| formula | space group | functional | result |
|---|---|---|---|
| Sr$_{2}$YPd$_{3}$Sb$_{4}$ | #115 | r2SCAN+rVV10 | color coordinate L* 66; a* value 0.00; b* coordinate in CIELAB colour space -6; C* value in CIELAB color space 6 |
| Ba$_{2}$HCl$_{3}$ | #72 | r2SCAN+rVV10 | ΔE$_{f}$ -2.42 eV per atom |
| Li$_{2}$BaMg$_{2}$Ge$_{2}$ | #166 | DFT-r2SCAN | bulk modulus B$_{0}$ 40 GPa |
| Y$_{6}$Cu$_{5}$Ga | #65 | DFT-r2SCAN | color coordinate L* 70; a* value 0.00; b* coordinate in CIELAB colour space 6; C* value in CIELAB color space 6 |